Simulation summary

CaLa₂YRu [P4/mmm, tetragonal] was studied in PBEsol+DMFT, where its max. long-lived d moment (PM state) equals 0.009 μB, its max. d-shell μ_inst equals 1.444 μB and its quasiparticle mass enhancement factor m*/mb equals 1.012.
ordered Zr₀.₅Ti₀.₅PtSi [P4̄m2, tetragonal] was studied in PBEsol+DMFT, where its max. long-lived d moment (PM state) equals 0.051 μB and its max. d-shell μ_inst equals 1.566 μB.
LiLuNiSn [F4̄3m, cubic] (+1% biaxial strain in the (001) plane) was studied in PBEsol+DMFT, where its max. long-lived d moment (PM state) equals 0.000 μB and its max. d-shell μ_inst equals 0.983 μB.
Within PBEsol+DMFT, FeCu₄S₄ [I4̄2m, tetragonal] (at 1.5 GPa) is found to have a max. long-lived d moment (PM state) of 2.787 μB and a max. d-shell μ_inst of 2.995 μB.
Within PBEsol+DMFT, Zr₂Ni₂AlSb [I4̄2d, tetragonal] is found to have a max. long-lived d moment (PM state) of 0.007 μB and a max. d-shell μ_inst of 1.008 μB.
Within PBEsol+DMFT, beta-Al₂TiO₅ [Cmcm, orthorhombic] is found to have a max. long-lived d moment (PM state) of 0.043 μB and a max. d-shell μ_inst of 1.172 μB.
Within PBEsol+DMFT, TaTiC [Cm] (on the lattice of TaVC) is found to have a max. long-lived d moment (PM state) of 0.110 μB, a max. d-shell μ_inst of 1.564 μB and a quasiparticle mass enhancement factor m*/mb of 1.081.
Ti₃Ta₃Al₂C₄ [P3̄m1, trigonal] was studied in PBEsol+DMFT, where its max. long-lived d moment (PM state) equals 0.000 μB, its max. d-shell μ_inst equals 1.533 μB and its quasiparticle mass enhancement factor m*/mb equals 1.052.